Simulation summary

We ran r²SCAN ΔSCF on r²SCAN+rVV10 geometries on a surface O atom (bonded to H and Hf, and to Al of the adsorbate; 0.1 Å above the adsorbate-free surface's top heavy atom) beside the adsorbed product of the step O-AlMe(OiPr)* + H2O → O-Al(OH)(OiPr)* + CH4 (earlier: AlMe2(OiPr) monomer binds at O-H and loses Me as CH4) on OH-terminated m-HfO2(-111) (terminal OH: 2.3 nm⁻², bridging OH: 2.3 nm⁻²) (0.76 nm⁻² coverage) (remark: its lab check passed, but had no case like this; the product may have lower forms) and found that its O 1s binding energy (referenced to the vacuum level of the adsorbate-free surface, calibrated to one measured line) is 537.62 eV, its EB(O 1s) − EB(substrate O 1s) is 2.42 eV, its O 1s core-level shift excluding final-state screening, relative to the same line of the substrate is 0.94 eV and its O 1s XPS shift due to final-state effects, measured from the substrate's own peak is 1.48 eV.